Calculated properties

sphalerite (ZnS), (1 1 0) facet, 15.4 Å film by Stillinger-Weber (force field) → surface formation energy 1.19 J/m²
In4TeSe2S (space group P3m1, no. 156), substitutional Zn on the In site (site 2 of 4), 1 in 16 by PBE+D3(BJ) → energy of substitution 0.54 eV
GeSi2 (space group P3m1, no. 156), substitutional In on the Ge site (site 2 of 2), 1 in 8 by DFT-PBEsol (remark: doubtful) → net spin magnetisation per cell 0.001 μB, highest spin moment of any atom 0.000 μB
Pt2CuIn (space group P4/mmm, no. 123) by WC → mean density of states in a window of roughly ±0.4 eV centred on EF 0.282 states/eV per atom
Cs2CaZnBr6 (space group Fm-3m, no. 225) by SCAN → mean atomic volume 33.0 Å3/atom
TiPt8 (space group I4/mmm, no. 139), substitutional Ni on the Pt site (next to 11 Pt and 1 Ti), 4.17% Ni by DFT-PBEsol → a-axis length 8.274 Å, c 3.876 Å, ⟨d⟩ from the doped site to its 12 NNs 2.738 Å, per-atom volume change ΔV/V0 -0.945 %
ScGaAl2N4 (1 1 0) (space group P4mm, no. 99), 8.6 Å film by DFT-PBE → electron affinity (EA) 3.04 eV
PbCdSeTe (11-20) (space group R3m, no. 160), 8.5 Å film by DFT-HSE06 → electron affinity (EA) 3.61 eV